Computed values

compound, space group, theory, polar optical phonon (POP) fraction of intrinsic electron scattering at 900 K [%], "n-type power factor anisotropy at 900 K (AMSET, best-axis peak over worst-axis value at the same doping)", "AMSET-calculated best-axis power factor (PF) at 900 K, maximized over electron concentration [μW/(cm K²)]", electrical conductivity at an electron concentration of 10¹⁹ cm⁻³ and 900 K (AMSET) [S/cm], AMSET-calculated mobility at 900 K for an electron concentration of 10¹⁹ cm⁻³ [cm2/V·s]
Mg3ZnO4, Pm-3m, "AMSET without the carriers' screening of phonons (r²SCAN's bands fitted to HSE06's, with spin-orbit coupling)", 99, 1.0, 2.2, 21, 13